| Formula | Space group | Case | Theory | Result |
|---|---|---|---|---|
| ordered PbS₀.₅Se₀.₂₅Te₀.₂₅ | P4mm | [100] axis strained uniaxially by +4.5% | PET-OMAD-S (machine-learned potential) | energy relative to the unstrained structure 6.640 meV atom⁻¹; uniaxial stress σ (positive in tension) 1.688 GPa |
| RhSbZr | F-43m | ε_biax = +1% in the (110) plane | PBEsol | energy relative to the unstrained structure 2.990 meV atom⁻¹; mean in-plane stress (negative in compression) 2.466 GPa |
| BrH₂I₃Tl₂ | Fmm2 | ε_biax = -0.5% in the (001) plane | PBEsol | energy relative to the unstrained structure 0.146 meV atom⁻¹; mean in-plane stress (negative in compression) -0.154 GPa |
| zinc blende BeS | - | [001] axis strained uniaxially by -2% | r2SCAN | energy relative to the unstrained structure 2.323 meV atom⁻¹; uniaxial stress σ (positive in tension) -2.478 GPa |